amorphous InGaZnO4 of low density (5.53 g/cm³), O atom (bonded to 2 In, 1 Ga and 1 Zn; to 1 In, 1 Ga and 1 Zn without the defect; 2.89 Å from the defect) at interstitial H (charge -1; as H on metal; nearest metals Zn at 1.6 Å, Zn at 1.7 Å, Zn at 2.5 Å, Zn at 2.9 Å and Zn at 3.1 Å) | r²SCAN (remark: such values missed their lab check; a learned potential made the glass; usually not the lowest form at this charge; includes a lasting rearrangement of the glass) | quadrupole coupling C_Q of ¹⁷O 2.72 MHz | field-gradient asymmetry η 0.76